First-principles data

Task: estimate the LDA result for trigonal As2Ge2Te5 in No. 164 (remark: doubtful: the gap is so narrow that the bands may be inverted).
Answer: hole effective mass (harmonic mean over directions) 0.044 m0

Task: estimate the PBE result for tetragonal CdS2Te2Zn3 in No. 115 (-0.8% biaxial strain in the (001) plane) (remark: doubtful).
Answer: hole effective mass (harmonic mean over directions) 0.217 m0

Q: What does r2SCAN+rVV10 give for monoclinic Si5Sn in No. 11 (+2% biaxial strain in the (001) plane)?
A: The hole effective mass (harmonic mean over directions) is 0.228 m0, the strain energy is 10.45 meV per atom and the average in-plane stress (tensile positive) is 3.659 GPa.

Q: What does PBEsol give for tetragonal NaNbO3 in No. 127 (-1% biaxial strain in the (100) plane) (remark: doubtful)?
A: The hole effective mass (harmonic mean over directions) is 1.620 m0.